First-principles data

1. RbY2H6 (space group I4/mmm): r²SCAN resistivity at 300 K 39.7 μΩ cm
2. MgPt2Al2 (space group P-3m1): PBEsol resistivity at 300 K 8.6 μΩ cm
3. CaGa2 (space group P63/mmc): r²SCAN resistivity at 300 K 31.4 μΩ cm
4. Th2RuN3 (space group Immm): r²SCAN resistivity at 300 K 15.1 μΩ cm